Computed values

Calculations on CuInS2 (P2/m) with r²SCAN yield a mass density of 4.57 g cm⁻³ and a crystal binding energy relative to isolated atoms of 3.64 eV atom⁻¹. Experimentally, CuInS2 (chalcopyrite, I-42d) has a density of 4.75 g/cm³.
With r²SCAN, we obtain for Cs2AuPO4 (C2/m) a mass density of 4.60 g cm⁻³ and a crystal binding energy relative to isolated atoms of 4.37 eV atom⁻¹.
Calculations on BeGaNS (P3m1) with r²SCAN yield a mass density of 4.08 g cm⁻³, an E_hull (compound itself excluded from the hull) of 69 meV/atom and a crystal binding energy relative to isolated atoms of 4.48 eV atom⁻¹.
With r²SCAN, we obtain for RbBePO4 (Pna21) a mass density of 3.39 g cm⁻³, an E_hull (compound itself excluded from the hull) of -89 meV/atom and a crystal binding energy relative to isolated atoms of 5.45 eV atom⁻¹.
Calculations on Ge3Ir2S3 (R-3) with r2SCAN+rVV10 yield a mass density of 8.04 g cm⁻³, an E_hull (compound itself excluded from the hull) of 96 meV/atom and a crystal binding energy relative to isolated atoms of 5.07 eV atom⁻¹. As measured, IrGe1.5S1.5 (alloy, skutterudite-type, ordered anions, R-3) has a density of 8.12 g/cm³ (298 K, X-ray density).
With r²SCAN, we obtain for Nb6PtGe (Pm-3) a mass density of 9.97 g cm⁻³, a crystal binding energy relative to isolated atoms of 6.39 eV atom⁻¹ and a DOS at the Fermi level of 1.208 per eV per atom.
With r²SCAN, we obtain for Mg5Ni5Sb (P3m1) a mass density of 5.42 g cm⁻³, an E_hull (compound itself excluded from the hull) of 65 meV/atom, a crystal binding energy relative to isolated atoms of 3.30 eV atom⁻¹ and a DOS at the Fermi level of 0.43 per eV per atom.
With r2SCAN+rVV10, we obtain for CsGa3Se5 (P2_1/c) a mass density of 4.63 g cm⁻³, an E_hull (compound itself excluded from the hull) of -13 meV/atom and a crystal binding energy relative to isolated atoms of 3.52 eV atom⁻¹.
With r²SCAN, we obtain for BiSb7O19 (Pc) a mass density of 7.06 g cm⁻³, an E_hull (compound itself excluded from the hull) of 13 meV/atom and a crystal binding energy relative to isolated atoms of 4.17 eV atom⁻¹.
With r²SCAN, we obtain for Na2W2O7 (Pnma) a mass density of 6.27 g cm⁻³, an E_hull (compound itself excluded from the hull) of 12 meV/atom and a crystal binding energy relative to isolated atoms of 5.78 eV atom⁻¹.
Calculations on TaVIr2Ge2 (I-42d) with r²SCAN yield a mass density of 12.35 g cm⁻³, an E_hull (compound itself excluded from the hull) of 10 meV/atom and a crystal binding energy relative to isolated atoms of 6.39 eV atom⁻¹.
With r²SCAN, we obtain for TaSi2N4 (P6_3/mmc) a mass density of 6.44 g cm⁻³, an E_hull (compound itself excluded from the hull) of 104 meV/atom and a crystal binding energy relative to isolated atoms of 6.39 eV atom⁻¹.
Calculations on TiTa3C4 (Pm-3m) with r²SCAN yield a mass density of 12.17 g cm⁻³, an E_hull (compound itself excluded from the hull) of 1 meV/atom, a crystal binding energy relative to isolated atoms of 8.19 eV atom⁻¹ and a DOS at the Fermi level of 0.286 per eV per atom.
With r2SCAN+U, we obtain for Sc3VO6 (R-3) a mass density of 4.07 g cm⁻³ and an E_hull (compound itself excluded from the hull) of 3 meV/atom.
Calculations on SiS2 (R3m) with rev-vdW-DF2 yield a mass density of 2.86 g cm⁻³ and a DOS at the Fermi level of 0.045 per eV per atom. In experiments on SiS2 (orthorhombic, Ibam), the density is 2.02 g/cm³.
Calculations on ordered GaSb0.75P0.25 (I-42m) with r²SCAN yield a mass density of 5.31 g cm⁻³, an E_hull (compound itself excluded from the hull) of 31 meV/atom and a crystal binding energy relative to isolated atoms of 3.07 eV atom⁻¹.
With r²SCAN, we obtain for Ru2Ir3Be (P4/mmm) a mass density of 17.00 g cm⁻³, an E_hull (compound itself excluded from the hull) of 33 meV/atom, a crystal binding energy relative to isolated atoms of 6.49 eV atom⁻¹ and a DOS at the Fermi level of 0.71 per eV per atom.
With GGA-PBEsol, we obtain for Nb5P3 (I4/mcm) a mass density of 7.75 g cm⁻³, an E_hull (compound itself excluded from the hull) of 101 meV/atom and a DOS at the Fermi level of 0.57 per eV per atom.
Calculations on RbCu2TaTe4 (Ama2) with r2SCAN+rVV10 yield a mass density of 6.08 g cm⁻³, an E_hull (compound itself excluded from the hull) of -5 meV/atom and a crystal binding energy relative to isolated atoms of 3.96 eV atom⁻¹.
Calculations on CdInSbTe (R3m) with r2SCAN+rVV10 yield a mass density of 5.70 g cm⁻³, an E_hull (compound itself excluded from the hull) of 17 meV/atom and a crystal binding energy relative to isolated atoms of 2.66 eV atom⁻¹.
With r2SCAN+rVV10, we obtain for MgSnAs2 (P-4m2) a mass density of 4.46 g cm⁻³, an E_hull (compound itself excluded from the hull) of 20 meV/atom and a crystal binding energy relative to isolated atoms of 3.23 eV atom⁻¹.
With r2SCAN+D4, we obtain for Hf(SeO3)2 (P-3) a mass density of 5.24 g cm⁻³ and an E_hull (compound itself excluded from the hull) of 30 meV/atom.
With r2SCAN+U, we obtain for FeAl2O4 (I41/amd) a mass density of 4.26 g cm⁻³ and an E_hull (compound itself excluded from the hull) of -8 meV/atom. Experiment gives FeAl2O4 (spinel, Fd-3m) a density of 4.256 g/cm³ (X-ray).
Calculations on MnCoSn (Cmcm) with r²SCAN yield a mass density of 8.31 g cm⁻³, an E_hull (compound itself excluded from the hull) of 118 meV/atom, a crystal binding energy relative to isolated atoms of 3.76 eV atom⁻¹ and a DOS at the Fermi level of 0.37 per eV per atom. In experiments on MnCoSn (Ni2In type, P63/mmc), the density is 9.17 g/cm³ (295 K, X-ray density, X-ray powder diffraction).
With r²SCAN, we obtain for CrGeO4 (Cmmm) a mass density of 5.53 g cm⁻³, a crystal binding energy relative to isolated atoms of 5.09 eV atom⁻¹ and a DOS at the Fermi level of 0.096 per eV per atom.
Calculations on AlS (P2/m) with r²SCAN yield a mass density of 2.09 g cm⁻³ and a crystal binding energy relative to isolated atoms of 4.26 eV atom⁻¹.
With r2SCAN+U, we obtain for MnFeO3 (Ibca) a mass density of 5.00 g cm⁻³ and an E_hull (compound itself excluded from the hull) of 17 meV/atom. Measurements on MnFeO3 (bixbyite, Ia-3) find a density of 4.945 g/cm³.
Calculations on ordered Cs2Te1.5S1.5 (P1) with r2SCAN+rVV10 yield a mass density of 4.42 g cm⁻³, an E_hull (compound itself excluded from the hull) of 15 meV/atom and a crystal binding energy relative to isolated atoms of 2.98 eV atom⁻¹.
With r²SCAN, we obtain for Sc2WC3 (C2/m) a mass density of 7.47 g cm⁻³, an E_hull (compound itself excluded from the hull) of 0 meV/atom, a crystal binding energy relative to isolated atoms of 7.03 eV atom⁻¹ and a DOS at the Fermi level of 0.14 per eV per atom.
Calculations on Y2Sc2Te3Se2S2 (P2/m) with r²SCAN yield a mass density of 4.48 g cm⁻³, an E_hull (compound itself excluded from the hull) of 64 meV/atom and a crystal binding energy relative to isolated atoms of 4.85 eV atom⁻¹.
With r2SCAN+U, we obtain for Tl3MoBrF5 (Cm) a mass density of 6.66 g cm⁻³ and an E_hull (compound itself excluded from the hull) of 42 meV/atom.
With r2SCAN+U, we obtain for Rb2V2WTeO12 (C2) a mass density of 5.00 g cm⁻³ and an E_hull (compound itself excluded from the hull) of 1 meV/atom.